1. amorphous form of Ga2O3, O atom (bonded to 3 Ga; 3.20 Å from the defect) at an O vacancy holding two H (charge +2; as one H on metal and a hydroxyl; the missing O was bonded to 3 Ga; nearest metals Ga at 1.8 Å, Ga at 1.8 Å, Ga at 2.3 Å, Ga at 2.9 Å and Ga at 3.3 Å): LAK on r²SCAN geometries (remark: such values missed their lab check; a learned potential made the glass) ¹⁷O NMR quadrupolar coupling parameter C_Q 4.04 MHz
2. amorphous In-Ga-Zn oxide (In:Ga:Zn = 1:4:1), O atom (bonded to 3 Ga; 3.17 Å from the defect) at an O vacancy holding one H (charge +1; as H on metal; the missing O was bonded to 2 Ga; nearest metals Ga at 1.8 Å, Ga at 2.4 Å, Zn at 2.7 Å, Ga at 2.9 Å and Zn at 3.0 Å): HSE06 on r²SCAN geometries (remark: such values missed their lab check; a learned potential made the glass; the sign means little, as η is near 1) ¹⁷O NMR quadrupolar coupling parameter C_Q 5.61 MHz
3. amorphous In-Ga-O with In:Ga = 2:1, O atom (bonded to 3 In and 1 Ga; 3.26 Å from the defect) at an O vacancy (charge +2; the missing O was bonded to 2 In and 1 Ga; nearest metals Ga at 2.0 Å, In at 2.0 Å, In at 2.5 Å, In at 3.4 Å and In at 3.4 Å): HSE06 on r²SCAN geometries (remark: such values missed their lab check; a learned potential made the glass) ¹⁷O NMR quadrupolar coupling parameter C_Q 4.60 MHz
4. amorphous InGaZnO4 (cooled at 3 K/ps), O atom (bonded to 1 In, 1 Ga and 2 Zn; 2.91 Å from the defect) at an O vacancy (charge +2; the missing O was bonded to 2 In and 1 Ga; nearest metals Ga at 2.3 Å, In at 2.5 Å, Zn at 2.6 Å, In at 2.9 Å and Zn at 3.2 Å): LAK on r²SCAN geometries (remark: such values missed their lab check; a learned potential made the glass; includes a lasting rearrangement of the glass) ¹⁷O NMR quadrupolar coupling parameter C_Q 4.21 MHz
5. amorphous In-Ga oxide (In:Ga = 3:1), O atom (bonded to 3 In and 1 Ga at 1.91 to 2.49 Å), defect-free, quenched sample 6: HSE06 on r²SCAN geometries (remark: such values missed their lab check; a learned potential made the glass) ¹⁷O NMR quadrupolar coupling parameter C_Q -1.16 MHz
6. amorphous In-Zn-O with In:Zn = 1:3, O atom (bonded to 1 In and 3 Zn; 3.36 Å from the defect) at interstitial H (charge +1; as a hydroxyl; nearest metals Zn at 2.3 Å, Zn at 2.5 Å, Zn at 2.5 Å, Zn at 2.5 Å and In at 2.6 Å): LAK on r²SCAN geometries (remark: such values missed their lab check; a learned potential made the glass) ¹⁷O NMR quadrupolar coupling parameter C_Q 3.38 MHz
7. amorphous indium gallium zinc oxide with an atomic ratio of In:Ga:Zn = 5:1:3, O atom (bonded to 2 In and 2 Zn; 3.79 Å from the defect) at an O vacancy with one H 2.4 Å away (charge -1; as H on metal; the missing O was bonded to 2 In, 1 Ga and 1 Zn; the metals nearest to the vacant site are In at 1.5 Å, In at 1.8 Å, Zn at 2.6 Å, Ga at 2.9 Å and Zn at 3.7 Å): r²SCAN (remark: such values missed their lab check; a learned potential made the glass; it may ionize in a larger cell; metals trap two of the electrons, and in HSE06 such forms are almost never as stable as charge +1) ¹⁷O NMR quadrupolar coupling parameter C_Q -2.36 MHz, η (EFG) 0.76
8. amorphous indium gallium zinc oxide with an atomic ratio of In:Ga:Zn = 1:2:1, O atom (bonded to 2 Ga and 2 Zn; 3.97 Å from the defect) at an O vacancy holding two H (charge 0; as two H on metals; the missing O was bonded to 1 In, 1 Ga and 1 Zn; nearest metals Zn at 1.8 Å, Ga at 2.1 Å, In at 2.6 Å, Ga at 3.1 Å and Ga at 3.2 Å): r²SCAN (remark: such values missed their lab check; a learned potential made the glass) ¹⁷O NMR quadrupolar coupling parameter C_Q 3.94 MHz, η (EFG) 0.23
9. amorphous indium gallium zinc oxide with an atomic ratio of In:Ga:Zn = 3:2:1, O atom (bonded to 1 In and 2 Ga; 2.92 Å from the defect) at interstitial H (charge -1; as H on metal; nearest metals Ga at 1.7 Å, In at 2.1 Å, In at 2.1 Å, In at 2.9 Å and Ga at 3.2 Å): HSE06 on r²SCAN geometries (remark: such values missed their lab check; a learned potential made the glass; usually not the lowest form at this charge) ¹⁷O NMR quadrupolar coupling parameter C_Q 4.34 MHz
10. amorphous In-Ga-O with In:Ga = 1:2, O atom (bonded to 1 In and 2 Ga at 1.90 to 2.15 Å), quenched structure 5, no defects: HSE06 on r²SCAN geometries (remark: such values missed their lab check; a learned potential made the glass) ¹⁷O NMR quadrupolar coupling parameter C_Q 3.20 MHz
11. amorphous In-Ga oxide (In:Ga = 1:5), O atom (bonded to 3 Ga at 1.85 to 1.89 Å), defect-free, quenched sample 6: r²SCAN (remark: such values missed their lab check; a learned potential made the glass) ¹⁷O NMR quadrupolar coupling parameter C_Q 6.60 MHz, η (EFG) 0.20
12. amorphous Ga-Zn-O with Ga:Zn = 1:5, O atom (bonded to 4 Zn; 2.94 Å from the defect) at an O vacancy holding one H (charge -1; as H on metal; the missing O was bonded to 4 Zn; nearest metals Zn at 1.6 Å, Zn at 1.8 Å, Zn at 2.1 Å, Zn at 2.3 Å and Zn at 3.1 Å): r²SCAN (remark: such values missed their lab check; a learned potential made the glass; it may ionize in a larger cell; metals trap two of the electrons, and in HSE06 such forms are almost never as stable as charge +1) ¹⁷O NMR quadrupolar coupling parameter C_Q 2.74 MHz, η (EFG) 0.23
13. amorphous Ga-Zn-O with Ga:Zn = 2:1, O atom (bonded to 2 Ga and 2 Zn; 3.46 Å from the defect) at interstitial H (charge -1; as H on metal; nearest metals Ga at 1.6 Å, Ga at 2.0 Å, Ga at 2.5 Å, Ga at 3.1 Å and Zn at 3.4 Å): LAK on r²SCAN geometries (remark: such values missed their lab check; a learned potential made the glass; usually not the lowest form at this charge) ¹⁷O NMR quadrupolar coupling parameter C_Q -3.62 MHz
14. amorphous Ga-Zn-O with Ga:Zn = 5:1, O atom (of a hydroxyl; neighbours Ga at 1.84 Å (which has 4 O), Ga at 1.95 Å (5 O); H at 0.977 Å; 0.98 Å from the defect) at interstitial H (charge +1; as a hydroxyl; nearest metals Ga at 2.4 Å, Ga at 2.4 Å, Ga at 2.8 Å, Zn at 2.9 Å and Ga at 3.0 Å): r²SCAN (remark: such values missed their lab check; a learned potential made the glass) ¹⁷O NMR quadrupolar coupling parameter C_Q 7.60 MHz, η (EFG) 0.65
15. amorphous Ga-Zn-O with Ga:Zn = 1:2, O atom (bonded to 1 Ga and 3 Zn at 1.94 to 2.06 Å), quenched structure 3, no defects: r²SCAN (remark: such values missed their lab check; a learned potential made the glass) ¹⁷O NMR quadrupolar coupling parameter C_Q -2.64 MHz, η (EFG) 0.70
16. amorphous indium gallium zinc oxide with an atomic ratio of In:Ga:Zn = 2:1:1, O atom (bonded to 1 In, 1 Ga and 1 Zn; 2.87 Å from the defect) at interstitial H (charge +1; as a hydroxyl; nearest metals Zn at 2.5 Å, In at 2.6 Å, Zn at 2.7 Å, Ga at 2.9 Å and Zn at 2.9 Å): r²SCAN (remark: such values missed their lab check; a learned potential made the glass; includes a lasting rearrangement of the glass) ¹⁷O NMR quadrupolar coupling parameter C_Q 4.27 MHz, η (EFG) 0.85
17. amorphous indium gallium zinc oxide with an atomic ratio of In:Ga:Zn = 3:1:1, O atom (neighbours Zn at 2.18 Å (which has 5 O), In at 2.18 Å (5 O), In at 2.19 Å (6 O), In at 2.41 Å (5 O); 3.36 Å from the defect) at an O vacancy with one H 2.8 Å away (charge -1; as H on metal; the missing O was bonded to 3 In and 1 Ga; the metals nearest to the vacant site are Ga at 1.4 Å, In at 2.0 Å, In at 2.5 Å, In at 3.6 Å and Ga at 3.9 Å): HSE06 on r²SCAN geometries (remark: such values missed their lab check; a learned potential made the glass; metals trap two of the electrons, and in HSE06 such forms are almost never as stable as charge +1) ¹⁷O NMR quadrupolar coupling parameter C_Q -3.10 MHz, η (EFG) 0.26
18. amorphous indium gallium zinc oxide with an atomic ratio of In:Ga:Zn = 5:1:6, O atom (bonded to 1 In and 3 Zn; 3.08 Å from the defect) at interstitial H (charge -1; as H on metal; nearest metals Zn at 1.6 Å, In at 2.0 Å, In at 3.3 Å, In at 3.3 Å and Zn at 3.4 Å): LAK on r²SCAN geometries (remark: such values missed their lab check; a learned potential made the glass; usually not the lowest form at this charge; the sign means little, as η is near 1) ¹⁷O NMR quadrupolar coupling parameter C_Q -2.42 MHz
19. amorphous indium gallium zinc oxide with an atomic ratio of In:Ga:Zn = 2:3:1, O atom (bonded to 1 In, 2 Ga and 1 Zn; 3.98 Å from the defect) at an O vacancy (charge +2; the missing O was bonded to 4 In; nearest metals In at 2.0 Å, In at 2.3 Å, In at 2.3 Å, In at 2.4 Å and Ga at 3.8 Å): HSE06 on r²SCAN geometries (remark: such values missed their lab check; a learned potential made the glass; includes a lasting rearrangement of the glass) ¹⁷O NMR quadrupolar coupling parameter C_Q 3.41 MHz
20. amorphous indium gallium zinc oxide with an atomic ratio of In:Ga:Zn = 2:1:2, O atom (bonded to 2 In and 1 Zn at 1.88 to 2.10 Å), quenched structure 7, no defects: HSE06 on r²SCAN geometries (remark: such values missed their lab check; a learned potential made the glass) ¹⁷O NMR quadrupolar coupling parameter C_Q -4.26 MHz
21. amorphous In-Ga-O with In:Ga = 1:1, O atom (bonded to 2 In and 1 Ga; 3.48 Å from the defect) at an O vacancy with one H 2.6 Å away (charge -1; as H on metal; the missing O was bonded to 2 In and 1 Ga; the metals nearest to the vacant site are Ga at 1.6 Å, In at 1.9 Å, In at 2.0 Å, Ga at 3.6 Å and In at 3.7 Å): HSE06 on r²SCAN geometries (remark: such values missed their lab check; a learned potential made the glass; metals trap two of the electrons, and in HSE06 such forms are almost never as stable as charge +1) ¹⁷O NMR quadrupolar coupling parameter C_Q 6.80 MHz
22. amorphous indium gallium zinc oxide with an atomic ratio of In:Ga:Zn = 2:1:3, O atom (of a hydroxyl; neighbours Zn at 2.03 Å (which has 3 O), Zn at 2.10 Å (3 O), Zn at 2.10 Å (4 O); H at 1.010 Å; 1.01 Å from the defect) at interstitial H (charge -1; as a hydroxyl; nearest metals Zn at 2.5 Å, Ga at 2.7 Å, Zn at 2.7 Å, In at 2.9 Å and In at 2.9 Å): HSE06 on r²SCAN geometries (remark: such values missed their lab check; a learned potential made the glass; it may ionize in a larger cell; metals trap two of the electrons, and in HSE06 such forms are almost never as stable as charge +1; includes a lasting rearrangement of the glass) ¹⁷O NMR quadrupolar coupling parameter C_Q -4.73 MHz, η (EFG) 0.34
23. amorphous indium gallium zinc oxide with an atomic ratio of In:Ga:Zn = 1:3:6, O atom (bonded to 1 Ga and 3 Zn at 1.83 to 2.40 Å), quenched structure 5, no defects: r²SCAN (remark: such values missed their lab check; a learned potential made the glass) ¹⁷O NMR quadrupolar coupling parameter C_Q 3.22 MHz, η (EFG) 0.37
24. amorphous In-Zn-O with In:Zn = 1:2, O atom (neighbours Zn at 1.97 Å (which has 4 O), Zn at 2.01 Å (4 O), In at 2.09 Å (5 O), In at 2.24 Å (5 O); 2.53 Å from the defect) at an O vacancy with one H 2.4 Å away (charge -1; as H on metal; the missing O was bonded to 2 In and 2 Zn; the metals nearest to the vacant site are In at 1.8 Å, Zn at 2.2 Å, In at 2.4 Å, Zn at 2.4 Å and Zn at 3.5 Å): LAK on r²SCAN geometries (remark: such values missed their lab check; a learned potential made the glass; it may ionize in a larger cell; metals trap two of the electrons, and in HSE06 such forms are almost never as stable as charge +1) ¹⁷O NMR quadrupolar coupling parameter C_Q 1.39 MHz, η (EFG) 0.19
25. amorphous indium gallium zinc oxide with an atomic ratio of In:Ga:Zn = 1:1:2, O atom (bonded to 2 In and 1 Ga; 3.78 Å from the defect) at an O vacancy holding two H (charge 0; as two H on metals; the missing O was bonded to 2 In and 2 Zn; nearest metals Zn at 1.8 Å, In at 2.2 Å, In at 2.4 Å, Zn at 2.6 Å and Ga at 3.3 Å): HSE06 on r²SCAN geometries (remark: such values missed their lab check; a learned potential made the glass; the sign means little, as η is near 1) ¹⁷O NMR quadrupolar coupling parameter C_Q 4.33 MHz
26. amorphous In-Zn-O with In:Zn = 1:5, O atom (bonded to 1 In and 3 Zn; 2.77 Å from the defect) at interstitial H (charge -1; as H on metal; nearest metals Zn at 1.6 Å, Zn at 1.7 Å, Zn at 2.4 Å, Zn at 2.5 Å and In at 3.1 Å): HSE06 on r²SCAN geometries (remark: such values missed their lab check; a learned potential made the glass; usually not the lowest form at this charge) ¹⁷O NMR quadrupolar coupling parameter C_Q 3.49 MHz
27. amorphous In-Zn oxide (In:Zn = 2:1), O atom (bonded to 3 In and 1 Zn; 2.95 Å from the defect) at an O vacancy with one H 2.7 Å away (charge -1; as H on metal; the missing O was bonded to 3 In and 1 Zn; the metals nearest to the vacant site are In at 1.5 Å, In at 2.1 Å, Zn at 2.2 Å, In at 2.4 Å and In at 3.7 Å): LAK on r²SCAN geometries (remark: such values missed their lab check; a learned potential made the glass; it may ionize in a larger cell; metals trap two of the electrons, and in HSE06 such forms are almost never as stable as charge +1) ¹⁷O NMR quadrupolar coupling parameter C_Q 2.37 MHz
28. amorphous In-Zn-O with In:Zn = 5:1, O atom (bonded to 3 In; 3.37 Å from the defect) at an O vacancy (charge 0; the missing O was bonded to 2 In and 2 Zn; nearest metals In at 1.6 Å, Zn at 1.9 Å, In at 2.2 Å, Zn at 2.7 Å and In at 3.8 Å): LAK on r²SCAN geometries (remark: such values missed their lab check; a learned potential made the glass; it may ionize in a larger cell) ¹⁷O NMR quadrupolar coupling parameter C_Q 4.90 MHz